formula; space group; case; functional; remark; result
B-Ta2O5; C2/c; interstitial Al; DD-RSH-CAM; "a lower state may be missing; this method missed its lab check on levels"; emission FWHM at 300 K for hole capture in charge state +2 0.73 eV
cubic cobalt disilicide; No. 225; randomly located cobalt vacancy defects (V_Co), 5.8 per 100 lattice sites, or 17% of the Co sites, atoms at rest, averaged over directions; LDA + Kubo-Greenwood on PBEsol geometries; not checked against measurements; "ρ_0 51.4 uOhm cm; ρ_res/c (c = defect concentration) 8.9 μΩ cm per % of sites"
hexagonal beryllium oxide; No. 186; shear displacement of 1/3[-12-10] across the (10-10) slip plane, between atomic planes 1.51 Å apart, under 3% compressive strain along the plane's normal, counting the work against that constant stress; HSE06 on r²SCAN geometries; not checked against measurements; unstable stacking fault energy γ_usf with in-plane relaxation also allowed 3040 mJ/m²
gas-phase ion-pair formation e⁻ + SiMeI3 → SiMeI2⁺ + I⁻ + e⁻; -; -; B2GP-PLYP-D3(BJ)//ωB97X-D3(BJ); not checked against measurements; thermochemical reaction threshold ΔE(0 K) 7.03 eV